Calculated properties

Q: What does r2SCAN+D3(BJ) give for C28H22O2S4 in P2_1/c (under an applied pressure of 0.5 GPa) (remark: doubtful: two programs disagree under rVV10)?
A: The electron effective mass is 2.61 m0.

Task: estimate the HSE06+D3 result for C3H9ClSi in P21/m (at 1.5 GPa).
Answer: electron effective mass 0.56 m0

Task: estimate the hybrid DFT (HSE06) result for Cu4KRbCs6P4 in Cm.
Answer: electron effective mass 0.39 m0

Q: What does DFT (PBEsol) give for magnesium aluminate in Cmce?
A: The electron effective mass is 0.36 m0.

Task: estimate the r2SCAN+D3(BJ) result for LiH3O2 in C2/m ((001) biaxial strain, ε = +1.5%).
Answer: electron effective mass 0.55 m0

Task: estimate the hybrid DFT (HSE06) result for Y2Sr2O5 in P4/mmm.
Answer: electron effective mass 0.38 m0

Q: What does DFT (r2SCAN) give for InNaSe2 in I-42d?
A: The electron effective mass is 0.24 m0.

Task: estimate the optB88-vdW result for SbGaCl6 in R-3.
Answer: electron effective mass 0.83 m0